Task: estimate the r2SCAN result for Pd2AgHg (space group I4/mmm).
Answer: formation enthalpy -0.2 eV atom⁻¹